{"compound": "thermal atomic layer deposition of WSi2 from WCl6, followed by SiHCl3 and then H2, on the Si-terminated (112) surface of tetragonal WSi2", "system": "doses: 10 Pa for 2 s then 100 Pa for 10 s then 100 Pa for 10 s, with 5 s purges", "method": "a mean-field microkinetic model on RPBE//rev-vdW-DF2 (worse than guessing on published processes)", "remark": "this model missed its lab check; some by-products' volatility is assumed; saturation is unsure, as dense layers rebuild the surface; etching; that may be false, as this functional puts deposition too far uphill", "net growth per cycle (GPC) of Si at 400 °C [atoms/nm²]": -4.3, "net growth per cycle (GPC) of W at 400 °C [atoms/nm²]": -2.1}